With HSEsol, we obtain for a neutral Co vacancy in Na2AuCoO4 (space group Amm2) (32-atom cell) (remark: not the ground state) a computed energy of the lowest unoccupied state relative to the highest occupied state of 0.660 eV, a cell spin magnetic moment of 7 μB and a highest spin magnetic moment among all atomic sites of 2.250 μB. Calculations on gallium at the zinc position (Ga_{Zn}) in tetragonal Zn₂CdO₃ (space group I4̄m2) (site fraction 1/10) with WC yield a computed energy of the lowest unoccupied state relative to the highest occupied state of 0.000 eV. Calculations on Mo substituting for Ta in Ca2Ta2O7 (space group C2/m) (1 in 6) with M08-HX yield a computed energy of the lowest unoccupied state relative to the highest occupied state of 5.781 eV, a cell spin magnetic moment of 1 μB and a highest spin magnetic moment among all atomic sites of 0.860 μB. With DFT-PBEsol, we obtain for Au substituting for Cd (site 1 of 2) in CdHgSSe (space group Pm) (1 in 8) a computed energy of the lowest unoccupied state relative to the highest occupied state of 0.000 eV.